Formula; System; Method; Remark; Result
an isolated pair of neutral Ru and Rh atoms; lowest electronic state found, relative to the separate atoms; scalar-relativistic r2SCAN; not checked against measurements; "pair potential V(r) at r = 0.7 Å 945.4 eV; pair potential V(r) at r = 0.8 Å 544.0 eV; pair potential V(r) at r = 0.9 Å 316.8 eV; pair potential V(r) at r = 1 Å 188.1 eV; pair potential V(r) at r = 1.1 Å 112.3 eV; pair potential V(r) at r = 1.2 Å 66.67 eV"
neutral Na atom interacting with a neutral Au atom in vacuum; lowest-lying state found, measured from the free-atom dissociation limit; scalar-relativistic r2SCAN; not checked against measurements; "pair potential V(r) at r = 0.25 Å 8281.0 eV; pair potential V(r) at r = 0.3 Å 5301.2 eV; pair potential V(r) at r = 0.35 Å 3566.2 eV; pair potential V(r) at r = 0.4 Å 2495.4 eV; pair potential V(r) at r = 0.45 Å 1789.4 eV; pair potential V(r) at r = 0.5 Å 1303.2 eV"
neutral Ar atom interacting with a neutral As atom in vacuum; lowest-lying state found, measured from the free-atom dissociation limit; scalar-relativistic Hartree-Fock; not checked against measurements; "pair potential V(r) at r = 1.1 Å 76.84 eV; pair potential V(r) at r = 1.2 Å 52.02 eV; pair potential V(r) at r = 1.3 Å 35.34 eV; pair potential V(r) at r = 1.4 Å 24.26 eV; pair potential V(r) at r = 1.5 Å 16.94 eV; pair potential V(r) at r = 1.6 Å 12.11 eV"
neutral P atom interacting with a neutral Ga atom in vacuum; lowest-lying state found, measured from the free-atom dissociation limit; scalar-relativistic LDA; not checked against measurements; "pair potential V(r) at r = 0.5 Å 906.1 eV; pair potential V(r) at r = 0.6 Å 512.1 eV; pair potential V(r) at r = 0.7 Å 286.5 eV; pair potential V(r) at r = 0.8 Å 166.4 eV; pair potential V(r) at r = 0.9 Å 101.2 eV; pair potential V(r) at r = 1 Å 63.81 eV"